First-principles data

[HSE] c-boron nitride, carbon-on-nitrogen substitution neighboring a sulfur-on-nitrogen substitution: E_bind (energy cost of separating the pair) for Fermi level at the valence band maximum = 0.18 eV, E_bind (energy cost of separating the pair) for Fermi level in the middle of the gap = 0.92 eV, E_bind (energy cost of separating the pair) for Fermi level at the conduction band minimum = 0.92 eV, E_bind (energy cost of separating the pair) for neutral defects = 5.71 eV
[HSE] Ti0.633Hf0.367S3 (#11), randomly mixed alloy: computed electronic band gap E_g with SOC included = 1.35 eV, computed minimum direct band gap = 1.39 eV, computed band-gap bowing = 0.23 eV
[HSE] zinc telluride (#186), oxygen-on-tellurium substitution, 2b position, fractional coordinates 1/3, 2/3, 0.84: (0/1-) thermodynamic transition level above the valence band edge = 1.97 eV, (0/1-) thermodynamic transition level below the conduction band edge = 0.35 eV
[r²SCAN] Mn3Pd5 (#65), (110) surface, a half layer of MnPd termination above Pd: site-projected magnetic moment of the outermost Mn atoms = 4.26 μ_B